Calculated properties

PBEsol run on PbWO4 (space group Cmcm) (remark: without LO-TO splitting) finished: highest-frequency Γ mode without LO–TO splitting = 875 cm^-1 [experiment: PbWO4 (scheelite, I41/a): highest zone-centre phonon = 905 cm⁻¹ (Ag W-O stretch, Raman)]
r2SCAN run on monoclinic InAl2As2P (space group Pm) (remark: without LO-TO splitting) finished: highest-frequency Γ mode without LO–TO splitting = 431 cm^-1
vdW-DF2 run on rhombohedral ScSbNi2O6 (space group R3), ε_biax = -0.5% in the (11-20) plane (remark: not the ground state) finished: net magnetic moment μ = 0.40 μB per atom
PBEsol run on monoclinic Cu2Al2SeSTe2 (space group C2), under uniaxial strain of +1.5% in the [010] direction finished: atomic volume = 23.1 A^3/atom
LDA run on tetragonal VIr2Rh (space group P4/mmm), ε_biax = -1% in the (110) plane finished: N(E) within ~0.2 eV of EF = 0.532 states/eV per atom, mean Fermi speed = 5.006 10⁵ m/s, strain energy = 6.625 meV/atom, direction-averaged in-plane stress σip (positive for tension) = -7.971 GPa
r2SCAN run on Hf6N2O (space group P-31m) finished: intrinsic resistivity at 300 K = 44.4 μΩ·cm
r2SCAN run on cubic Ca3MgSe4 (space group P-43m) finished: largest normal-mode wavenumber at the simulation cell's Brillouin-zone center = 262.5 cm^-1, E_mix (ref. MgSe and CaSe, both F-43m) = 23.56 meV/atom
PET-OMAD-S (machine-learned potential) run on tetragonal LaTaNbAu2 (space group I-4m2) finished: formation enthalpy = -0.11 eV per atom
r2SCAN run on orthorhombic cobalt monogermanide (CoGe) (space group Pnma), ε_biax = -2% in the (010) plane finished: atomic volume = 12.8 A^3/atom
HSE06 run on trigonal ZrNbCSn (space group P-3m1) finished: atomic volume = 16.7 A^3/atom
r2SCAN run on NbV2C (space group Cmcm) finished: formation enthalpy = -0.45 eV per atom
PBEsol run on tetragonal Ir2CuZn (space group P4mm), under uniaxial strain of +1.5% in the [100] direction (remark: without LO-TO splitting) finished: highest-frequency Γ mode without LO–TO splitting = 229 cm^-1